At the r2SCAN+U and HSE06 level, LiMoP2O7 (P21) (remark: signs depend on the cell's orientation) shows an e14 of -0.06 C/m2, an e16 of -0.03 C/m2, an e21 of -0.10 C/m2, an e22 of -0.13 C/m2, an e23 of -0.27 C/m2 and an e25 of 0.02 C/m2.